Computed values

diamond cubic silicon (Fd-3m), Zn_{Si}-Zn_{Si} pair, charge -1, spin 1/2, about C2h symmetry, nucleus: Si with 1 Zn at 2.33 Å and 3 Si at 2.33 to 2.36 Å, 4.02 Å from the atom with the most spin, mean of 2 alike; PBEsol on HSE06 geometries (remark: probably depends on the cell's size; rough, as it's sensitive to the k-mesh; the isotropic part lacks core polarization); A_iso(²⁹Si): 4.77 MHz; axial spin-dipolar term b of the ²⁹Si A-tensor (A∥ = a_iso + 2b): -0.79 MHz